With PET-OMAD-S+D3(BJ) (machine-learned potential), we obtain for AlInSe3 (No. 160) an elastic constant C44 of 7.48 GPa and a Poisson's ratio (Hill average) of 0.402.
With AM05, we obtain for wurtzite cadmium sulfide (No. 186) (under +4.5% shear between [0001] and [11-20]) a theoretical band gap of 1.05 eV. In the lab, unstrained CdS (P63mc) shows a band gap of 2.42 eV (bulk).
Calculations on MgB2GeO6 (R-3) with PBEsol yield an onset of strong absorption (10 per μm) of 5.587 eV, a reflectance at 589 nm of 9.424 %, a refractive index at 589 nm of 1.886, an extinction coefficient at 589 nm of 0.000, a refractive index at 193 nm of 2.245 and an extinction coefficient at 193 nm of 0.418.
Calculations on Ba2RuCoO6 (No. 225) with PBEsol yield a formation energy of -1.88 eV per atom.
Calculations on Mg6MnAs2 (No. 190) with HSE06 (remark: not the ground state; doubtful: it includes the strain energy of another functional's geometry) yield a formation energy of -0.19 eV per atom.
With PET-MAD-S 1.6 (machine-learned potential), we obtain for Nb6GaBi (No. 200) (remark: doubtful: the cell is unstable against strain in DFT) a longitudinal speed of sound in a polycrystal of 5.039 km/s, a transverse speed of sound in a polycrystal of 2.756 km/s and an elastic Debye temperature of 347.4 K.
Calculations on CoPdSi4 (No. 166) with HSE03 yield a density of states within about 0.2 eV of the Fermi level of 0.145 states/eV per atom.
With v2-sregTM, we obtain for Cu5Zn2Ga (No. 139) (under uniaxial strain of +1.2% in the [110] direction) a density of states within about 0.2 eV of the Fermi level of 0.277 states/eV per atom.
With r²SCAN, we obtain for Y3Ru2Au (No. 123) a density of states within about 0.2 eV of the Fermi level of 0.479 states/eV per atom.
Calculations on Sr4Ni5Pd3Sn2Ge6 (No. 42) with MACE-MPA-0 (machine-learned potential) yield a shear modulus (Hill average) of 29.49 GPa, a Young's modulus (Hill average) of 78.21 GPa, a Poisson's ratio (Hill average) of 0.326, a longitudinal speed of sound in a polycrystal of 4.053 km/s, a transverse speed of sound in a polycrystal of 2.060 km/s and an elastic Debye temperature of 255.1 K.
Calculations on Sr2Pb2SiGe (No. 74) (same cell size and shape as Sr2Ca2SiGe) with PBEsol yield a density of states within about 0.4 eV of the Fermi level of 0.615 states/eV per atom.
With r²SCAN, we obtain for Zr2FeIn3 (No. 194) (same cell size and shape as Zr2FeAl3) a density of states within about 0.4 eV of the Fermi level of 0.725 states/eV per atom and a spin polarisation near the Fermi level of -5.22 %.
With HSE06, we obtain for Pb2AlNbO6 (No. 225) a theoretical smallest direct gap of 3.760 eV, a hole mass (harmonic mean over directions) of 0.424 m_e, a shear modulus (Hill average) of 98.64 GPa, a Young's modulus (Hill average) of 252.1 GPa, an elastic constant C11 of 289.6 GPa and an elastic constant C12 of 138.9 GPa.
Calculations on SiCl4 (silicon tetrachloride) (No. 217) (pressure: 1 GPa) with LDA yield a mean electron effective mass of 0.70 electron masses.
With MACE-MPA-0 (machine-learned potential), we obtain for ZrTi5S8 (No. 65) a lowest optical phonon at the zone centre (negative if imaginary) of -60.95 cm⁻¹.
Calculations on LiS2 (No. 205) with WC yield a volume of 17.8 Å³ per atom.